Computed values

CH3O(ads) → HCHO(ads) + H(ads) on NiSi(010) (Ni/Si termination, b < a < c) by harmonic transition-state theory on rev-vdW-DF2 (remark: this method missed its lab check on barriers) -> log10(k_f/s⁻¹) at 200 °C 0.8, log10(k_f/s⁻¹) at 300 °C 2.6, log10(k_f/s⁻¹) at 400 °C 4.0, log10 of the reverse rate constant in s⁻¹ at 300 °C, per site at unit coverages 0.4
amorphous In-Ga-Zn oxide (In:Ga:Zn = 2:1:2), O atom (bonded to 1 In, 1 Ga and 2 Zn at 1.85 to 2.20 Å), defect-free, quenched sample 4 by LAK on r2SCAN geometries (remark: such values missed their lab check; a learned potential made the glass) -> electric quadrupole coupling constant C_Q of the O-17 nucleus -2.13 MHz
a-InGaZnO (In:Ga:Zn = 4:2:3), O atom (bonded to 2 In and 2 Zn at 1.89 to 2.16 Å), defect-free, melt-quenched sample 4 by r2SCAN (remark: such values missed their lab check; a learned potential made the glass) -> electric quadrupole coupling constant C_Q of the O-17 nucleus -2.35 MHz, quadrupolar asymmetry parameter η_Q 0.40
reaction Ni(tmeda)Cl* → NiCl* + tmeda* on Si-terminated NiSi2(111), tmeda: tetramethylethylenediamine by r2SCAN+rVV10//rev-vdW-DF2 (remark: the same calculation in rev-vdW-DF2 missed its lab check; the barrier may be far too high, as the path may not begin at the reactant's lowest pose) -> transition-state energy relative to the adsorbed reactant 0.72 eV
CO adsorbed on the silicon-terminated (112) face of tetragonal MoSi2 already carrying 15.7 silicon adatoms per square nanometer, in-plane cell area 1.65 nm² by rev-vdW-DF2 (remark: this method missed its lab check on clean surfaces; the surface itself rearranges; the layer rearranges into a lower form than its reference; the search may have missed a lower arrangement of the layer; the layer is metastable; the clean surface's cell may differ in width) -> adsorption energy difference from the bare surface (positive if weaker) -0.26 eV
H2* on Mo(110) by detailed balance with unit sticking on r2SCAN+rVV10//rev-vdW-DF2 (remark: the same calculation in rev-vdW-DF2 missed its lab check on binding energies) -> base-10 logarithm of the desorption rate constant in s⁻¹ at 200 °C 9.5, base-10 logarithm of the desorption rate constant in s⁻¹ at 300 °C 10.3, base-10 logarithm of the desorption rate constant in s⁻¹ at 400 °C 10.9
gas-phase dissociative electron attachment e⁻ + GeMe(OH)2 → GeMe(OH)⁻ + OH by B2GP-PLYP-D3(BJ)//ωB97X-D3(BJ) (remark: not checked against measurements) -> thermochemical onset at 0 K 2.50 eV
clean amorphous InGaZnO4, Si atom (in Cl2HSi; bonded to H and 2 Cl, and to O of the surface) of reacted SiHCl3 (split into Cl2HSi (on O and Zn) and Cl (on Ga)), adsorbed at an areal density of 0.86/nm² by r2SCAN+rVV10 (remark: one small patch, and a learned potential made the glass; other products may be lower) -> r(Si-H) 1.46 angstrom, shortest Si-Cl bond distance 2.02 angstrom, longest Si-Cl bond distance 2.16 angstrom, bond length between adsorbate Si and surface O 1.59 angstrom, height along the surface normal, measured from the adsorbate-free slab's topmost heavy atom 0.9 angstrom
AlN, O_N center, charge +1, atom: Al with 3 N at 1.86 to 1.87 Å and 1 O at 1.95 Å, 2.0 Å from the defect by HSE06 ΔSCF on r2SCAN geometries (remark: such values missed their lab check, which had only other elements) -> Al 2p BE shift vs. pristine crystal 1.21 eV
ordered Sc0.125Al0.875N (space group No. 8), C_i center, ordered alloy by r2SCAN with HSE06 band edges (remark: a lower state may be missing; such peaks were too low in GaN) -> luminescence band maximum for radiative capture of a hole by the defect with charge 0 1.96 eV
interstitial hydrogen in amorphous indium gallium zinc oxide (In:Ga:Zn = 2:1:1), model 3 (171 atoms/cell) by HISS (remark: a learned potential made the glass; not checked against measurements) -> (+1/-1) transition level below the conduction band minimum (most stable site for each charge state, hydride only for charge -1) -0.75 eV, thermodynamic (+1/-1) level measured downwards from the conduction band minimum, with the site optimized separately for each charge state -0.58 eV
monoclinic HfO2 (space group No. 14), W_Hf center, charge -2, spin 1, about C1 symmetry, nucleus: Hf with 7 O at 2.04 to 2.25 Å, 3.45 Å from the atom with the most spin by r2SCAN on HSE06 geometries (remark: this charge is never the stable one) -> atomic spin population (Voronoi partitioning) 0.011 electrons
reaction CH2NC* + O* → CHNC* + OH* on the Co(0001) surface by harmonic transition-state theory on optB88-vdW//rev-vdW-DF2 (remark: the same calculation in rev-vdW-DF2 missed its lab check on barriers) -> log10 of the forward reaction rate per site in s⁻¹ at unit coverages and 200 °C -0.4, log10 of the forward reaction rate per site in s⁻¹ at unit coverages and 300 °C 1.9, log10 of the forward reaction rate per site in s⁻¹ at unit coverages and 400 °C 3.5, log10 of the reverse rate constant in s⁻¹ at 300 °C, per site at unit coverages 5.0
zinc-blende SiGe (space group F-43m), Co on Si's site, an ordered alloy, net spin 2 μB at charge -1 and 3 μB at charge -2 by r2SCAN + one-dimensional multiphonon theory with HSE06 coupling (remark: other routes probably dominate; such values missed their lab check badly, and real capture can be far faster) -> electron-capture cross section of the -1 charge state at 300 K, direct multiphonon process 1.2e-17 cm²
2H-WSe2 (space group No. 194), Li_W center, μ_i = μ_i(pure element) for every species by HSE06 (remark: a hybrid suits this metal reservoir poorly; not checked against measurements) -> defect formation energy of the -2 charge state for E_F at the valence band edge 4.88 eV
sinoite (Si2N2O), C_N–Vac_O pair, charge +2, spin 1/2, about C1 symmetry, nucleus: O with 2 Si at 1.62 Å, 2.81 Å from the atom with the most spin by HSE06 -> ¹⁷O HFC principal value A_ii (lowest in magnitude) -1.90 MHz, ¹⁷O principal hyperfine coupling constant (middle by magnitude) -1.95 MHz, principal component of A(¹⁷O) with the largest absolute value -12.4 MHz, core spin-polarisation contribution to A_iso(¹⁷O) 2.61 MHz